compound  space group  case  functional  remark  result
BiCu  No. 194  ε_[1-100] = +3.6%, uniaxial  PBE  -  density of electronic states g(E) within roughly 0.2 eV on either side of the Fermi level 0.434 states/eV per atom; average Fermi velocity 8.156 10⁵ m/s; E(ε) − E(0) 5.178 meV per atom; uniaxial tensile stress (negative in compression) 2.236 GPa
FeCr5Se3Te3  No. 156  -0.5% (0001) biaxial strain  PET-OMat-S (machine-learned potential)  -  V/N 20.7 Å³ per atom
Zr3NbC4  R-3m  -  LDA  -  density of electronic states g(E) within roughly 0.2 eV on either side of the Fermi level 0.275 states/eV per atom
Si2CO6  C2  -0.5% biaxial strain in the (001) plane  PET-OMat-S (machine-learned potential)  -  E(ε) − E(0) 0.272 meV per atom; mean in-plane normal stress in the tension-positive convention -0.829 GPa
TiSiO4  No. 65  -  SevenNet-0 (machine-learned potential)  -  lowest ω_opt(Γ) (< 0 if imaginary) 163.4 1/cm
AlCuCo  No. 74  P = 4 GPa  PBEsol  -  a 4.559 Å; b lattice parameter 4.669 Å; cell length c 6.712 Å; ρ 6.948 g/cm3; avg. NN distance rNN 2.440 Å; shortest Co–neighbor distance in the first coordination shell 2.334 Å
HgBaAsF  No. 129  -  SCAN  doubtful: it includes the strain energy of another functional's geometry  formation energy per atom -1.89 eV per atom
L12 Fe3Pd  No. 221  FM state  r²SCAN+rVV10  -  density of electronic states g(E) within roughly 0.4 eV on either side of the Fermi level 0.896 states/eV per atom; spin polarization ratio near the Fermi energy -73.51 %; largest single-site spin moment (m_max) 3.030 Bohr magnetons
HfZrN2  P-6m2  -  PBE  without LO-TO splitting  highest Γ-point phonon frequency 630 1/cm
Na2TaNbO6  R3  -  HSE06@PBE  -  computed bandgap energy 4.61 eV
SnS2  -  sheet  rev-vdW-DF2  -  CBM depth below vacuum 5.45 eV
Au3Cu2Ag3  P-4m2  -3% biaxial strain in the (001) plane  PBE  -  out-of-plane strain normal to (001) 4.255 %